Simulation summary

r2SCAN+rVV10 with HSE06 band edges gives an oxygen monovacancy in C16H15NO3S2 (P-1) (2i site at (0.31, 0.59, 0.28)) a full width at half maximum of the emission band at 300 K for hole capture at charge -1 of 0.66 eV. r2SCAN with HSE06 band edges gives Al on Li's site in ferroelectric LiNbO3 (R3c) (remark: further charges may be stable) a full width at half maximum of the emission band at 300 K for hole capture at charge +1 of 0.63 eV. DD-RSH-CAM predicts that K on Ba's site in rhombohedral BaTiO3 (R3m) has a PL FWHM (300 K, electron capture, initial charge 0) of 0.71 eV. r2SCAN with HSE06 band edges gives a potassium-for-barium substitution in BaAlNbO5 (C2/c) (remark: further charges may be stable) a PL FWHM (300 K, electron capture, initial charge 0) of 0.74 eV. r2SCAN with HSE06 band edges predicts that a manganese-for-zirconium substitution in Zr3TiO8 (I-42m) (Wyckoff position 4d (0, 0.5, 0.25)) has a PL FWHM (300 K, electron capture, initial charge 0) of 0.70 eV. hybrid DFT (HSE06) predicts that the sulfur self-interstitial in Zn4SeS3 (P-43m) has a PL FWHM (300 K, electron capture, initial charge +1) of 0.40 eV. r2SCAN with HSE06 band edges predicts that the titanium self-interstitial in SrTiO3 (R-3c) (remark: further charges may be stable; By its imaginary polar vibration the perfect crystal would distort at 0 K, and these numbers are for the undistorted form) has a full width at half maximum of the emission band at 300 K for hole capture at charge +3 of 0.57 eV. r2SCAN+rVV10 with HSE06 band edges predicts that a chromium-for-magnesium substitution in Ba2MgBiSb (Cmc21) has a PL FWHM (300 K, electron capture, initial charge 0) of 0.23 eV. r2SCAN with HSE06 band edges gives the palladium self-interstitial in PdF4 (Fdd2) (remark: further charges may be stable) a PL FWHM (300 K, electron capture, initial charge +2) of 0.25 eV. r2SCAN with HSE06 band edges gives Sr vacancy in Sr2ScSbO6 (P21/c) a PL FWHM (300 K, electron capture, initial charge -1) of 0.67 eV. r2SCAN with HSE06 band edges gives an oxygen monovacancy in YNbO4 (C2/m) (4i site at (0.13, 0, 0.97)) (remark: further charges may be stable; By its imaginary polar vibration the perfect crystal would distort at 0 K, and these numbers are for the undistorted form) a full width at half maximum of the emission band at 300 K for hole capture at charge +1 of 0.77 eV. hybrid DFT (HSE06) predicts that a tungsten-for-silicon substitution in hafnon (HfSiO4) has a PL FWHM (300 K, electron capture, initial charge +2) of 0.86 eV.